ZnS (zinc sulfide) in P3m1, substitutional As on the Zn site (site 1 of 8), 1-in-24 replacement; r2SCAN+rVV10 (remark: doubtful: it includes the strain energy of another functional's geometry); substitution energy: 4.3 eV